Simulation summary

[PBEsol ΔSCF on r²SCAN geometries] monoclinic IGZO in P2/m, monoclinic, Sb_Ga, Ga and Zn ordered in rows, charge 0, atom: Sb with 5 O at 2.02 to 2.26 Å, part of the defect (remark: such values missed their lab check, which had only other elements): core-level Sb 3d binding-energy shift (relative to Sb on Ga's site at charge +2) = -2.14 eV